First-principles data

vdW-DF-cx run on ordered W0.5Mo0.5S0.5Te1.5 (Cm), sheet, 2-layer stack finished: theoretical band gap = 0.72 eV
HSE06+D3(BJ)-ATM run on Li8SO3 (Pm-3m) finished: theoretical band gap = 4.66 eV
GGA-PBEsol run on ordered Cd0.5Zn0.5Te (P3m1), neutral interstitial Cu, 36-atom host supercell finished: largest shift of a host atom = 0.082 Å
GGA-PBE run on GaIn3PAs3 (Amm2), neutral As vacancy (next to 2 Ga and 2 In), 32-atom cell finished: mean outward shift of the defect site's first shell of neighbours = -0.040 Å, largest shift of a host atom = 0.530 Å